Q: What does DFT-HSE06 give for SnGe3SSe3 (No. 6) (pressurized to 2 GPa)?
A: The theoretical band gap is 0.93 eV.

Q: What does DFT-HSE06 give for In2ZrN2S2 (P-6m2) (at 8 GPa)?
A: The theoretical band gap is 0.30 eV.